Computed values

Within rev-vdW-DF2, HfS2Br2 (space group No. 12) is found to have a directionally averaged hole effective mass (harmonic mean) of 2.257 mₑ. Within HSE06, Ge_Pb (6-fold site) in shandite-type Pd3Pb2Se2 (1 in 8) is found to have a DOS within ~0.4 eV of EF of 0.276 states/eV per atom. V_S^0 (next to 3 Mn) in a sheet of TiMn2S6 (27-atom cell) was studied in HISS (remark: doubtful), where its valence band maximum below the vacuum level equals 6.3 eV. Within GGA-PBEsol, Re_Ge in Zr3GeO8 (space group No. 121) (1 in 4) is found to have a total magnetic moment per cell of 1 μB. A neutral Al vacancy (next to 2 Al) in Y3CuAl3 (space group P-1) (28-atom cell) was studied in r²SCAN, where its DOS within ~0.4 eV of EF equals 0.805 states/eV per atom. Y8Ge5Sn (space group I-4) was studied in r²SCAN, where its formation energy per atom equals -1.0 eV per atom. Within HSE06, a (0001)-oriented film of Sc3Zr (about 8 Å thick, with Y for the outermost Sc) is found to have a calculated electronic band gap of 0.0 eV. Within LDA, a 2D sheet of CaSn2O3 (space group No. 62) (2 layers) is found to have a calculated smallest direct gap of 1.768 eV.